We ran r²SCAN on F at a vacancy trap on the Pd sublattice of Pd2Si (space group P-62m) (the lowest of the inequivalent Pd sites, F next to 1 Si) (remark: rough, from a coarse k-mesh) and found that its defect relaxation volume is 6.4 Å3.

We ran PBEsol on a Cl substitutional on N in rock-salt ZrN (space group Fm-3m) (remark: not checked against measurements) and found that its defect relaxation volume is 10.7 Å3, its biaxial strain coefficient of the formation energy, (001) plane, tensile strain positive is -290 meV/% and its dE_f/dε (uniaxial stress ∥ [100], tensile ε > 0) is -122 meV/%.

We ran PBEsol on off-center H on Pt's site in PtSi (space group Pnma) (remark: the crystal distorts easily, so it may depend on the cell; may depend on the cell's size) and found that its point-defect relaxation volume from a 192-site supercell calculation is -5.5 Å3, its distance from the point-defect atom to the closest silicon atom is 1.56 Å, its distance of the H defect atom from the centre of its site is 1.13 Å and its Bader charge of the H defect atom is -0.65 e.

When a B substitutional on C complexed with a H interstitial defect in 3C-SiC (in its lowest form at each charge) is calculated with r²SCAN (remark: not checked against measurements), the relaxation volume in charge state +1 with the Fermi level at the valence band maximum is 6.3 Å3, the ΔV_rel (q = +1, EF = EC) is 5.9 Å3, the minimum dE_f/dε over defect orientations for biaxial tensile strain in the (001) plane, q = +1, EF at the VBM is -134 meV/%, the upper bound over defect orientations of the formation energy change per unit tensile biaxial strain in the (001) plane, charge +1, Fermi level at VBM is -114 meV/%, the dE_f/dε for uniaxial stress ∥ [110] (ε > 0 in tension, q = +1, EF = E_VBM, min. over orientations) is -119 meV/% and the maximum strain derivative of the defect formation energy over orientations, uniaxial tension along [110], charge state +1, Fermi level at the VBM is -24 meV/%.

When a F substitutional on O complexed with a Si substitutional on Hf in ferroelectric orthorhombic HfO2 (in its lowest form at each charge) is calculated with DD-r2SCAN (remark: not checked against measurements), the relaxation volume in charge state +1 with the Fermi level at the valence band maximum is 4.1 Å3, the ΔV_rel (q = +1, EF = EC) is 6.0 Å3, the gradient of formation energy against tensile biaxial strain, (001) plane, charge +1, p-type limit (EF at VBM) is -82 meV/% and the dE_f/dε (uniaxial stress ∥ [100], tensile ε > 0, q = +1, EF = E_VBM) is -73 meV/%.

We ran RPBE on a Nb substitutional on Al in CsCl-type AlRu (remark: not checked against measurements) and found that its defect relaxation volume is 5.1 Å3, its biaxial strain coefficient of the formation energy, (001) plane, tensile strain positive is -65 meV/% and its dE_f/dε (uniaxial stress ∥ [100], tensile ε > 0) is -22 meV/%.

When Fe on Ti's site in anatase TiO2 (space group I41/amd) (in its lowest form at each charge) is calculated with HSE06 (remark: not checked against measurements), the relaxation volume in charge state -1 with the Fermi level at the valence band maximum is 1.9 Å3 and the ΔV_rel (q = -1, EF = EC) is 2.1 Å3.

When a Hf interstitial defect in diamond cubic Si (space group Fd-3m) (in its lowest form at each charge) is calculated with HSE06 (remark: the spin is unsure), the relaxation volume in charge state +2 with the Fermi level at the valence band maximum is 16.4 Å3, the ΔV_rel (q = +2, EF = EC) is 10.7 Å3, the gradient of formation energy against tensile biaxial strain, (001) plane, charge +2, p-type limit (EF at VBM) is -126 meV/%, the dE_f/dε for uniaxial stress ∥ [110] (ε > 0 in tension, q = +2, EF = E_VBM, min. over orientations) is -65 meV/% and the maximum strain derivative of the defect formation energy over orientations, uniaxial tension along [110], charge state +2, Fermi level at the VBM is -53 meV/%.

We ran r²SCAN on a H interstitial defect in A-La2O3 (in its lowest form at each charge) (remark: not checked against measurements) and found that its relaxation volume in charge state -1 with the Fermi level at the valence band maximum is 2.7 Å3, its ΔV_rel (q = -1, EF = EC) is 2.4 Å3, its gradient of formation energy against tensile biaxial strain, (001) plane, charge -1, p-type limit (EF at VBM) is -108 meV/% and its dE_f/dε (uniaxial stress ∥ [100], tensile ε > 0, q = -1, EF = E_VBM) is -21 meV/%.

When a B substitutional on Ga complexed with a N self-interstitial in wurtzite GaN (in its lowest form at each charge) is calculated with r²SCAN (remark: not checked against measurements), the relaxation volume in charge state -1 with the Fermi level at the valence band maximum is -0.9 Å3, the ΔV_rel (q = -1, EF = EC) is -6.6 Å3, the gradient of formation energy against tensile biaxial strain, (001) plane, charge -1, p-type limit (EF at VBM) is -43 meV/%, the dE_f/dε for uniaxial stress ∥ [100] (ε > 0 in tension, q = -1, EF = E_VBM, min. over orientations) is -74 meV/% and the maximum strain derivative of the defect formation energy over orientations, uniaxial tension along [100], charge state -1, Fermi level at the VBM is 105 meV/%.

We ran r²SCAN on a C substitutional on Si complexed with a P substitutional on Si in α-quartz SiO2 (space group P3_221) (in its lowest form at each charge) (remark: not checked against measurements) and found that its relaxation volume in charge state +1 with the Fermi level at the valence band maximum is -23.2 Å3, its ΔV_rel (q = +1, EF = EC) is -8.3 Å3, its gradient of formation energy against tensile biaxial strain, (001) plane, charge +1, p-type limit (EF at VBM) is 108 meV/%, its dE_f/dε for uniaxial stress ∥ [100] (ε > 0 in tension, q = +1, EF = E_VBM, min. over orientations) is 32 meV/% and its maximum strain derivative of the defect formation energy over orientations, uniaxial tension along [100], charge state +1, Fermi level at the VBM is 67 meV/%.

When an Al substitutional on Zr complexed with a vacant O site in ZrHfO4 (space group Pc) (an ordered alloy, in its lowest form at each charge) is calculated with DD-r2SCAN (remark: not checked against measurements), the relaxation volume in charge state +1 with the Fermi level at the valence band maximum is -0.8 Å3, the ΔV_rel (q = +1, EF = EC) is 1.3 Å3, the gradient of formation energy against tensile biaxial strain, (001) plane, charge +1, p-type limit (EF at VBM) is 39 meV/% and the dE_f/dε (uniaxial stress ∥ [100], tensile ε > 0, q = +1, EF = E_VBM) is -13 meV/%.